Task: estimate the r²SCAN result for CaCu8In3 (space group R3m).
Answer: spectral reflectance R(λ) at 450 nm 62 %, spectral reflectance R(λ) at 550 nm 67 %, spectral reflectance R(λ) at 633 nm 67 % and spectral reflectance R(λ) at 650 nm 67 %

Q: What does r²SCAN give for lanthanum aluminum nitride (La9Al3N2) (space group P-3m1)?
A: The ⟨V_Bader⟩(La) is 26.9 Å³, the ⟨V_Bader⟩(Al) is 40.0 Å³ and the ⟨V_Bader⟩(N) is 13.7 Å³.